* copper substituted for tantalum at the (101̄2) twin boundary in WC-structured TaN, solute on the Ta site 1.1 Å away from the interface plane, boundary area of 0.69 nm² per solute atom: DFT-r2SCAN (remark: not checked against measurements) bulk-to-segregation-site energy difference for the solute, substitutional in bulk TaN as reference (negative = exothermic segregation) -0.39 eV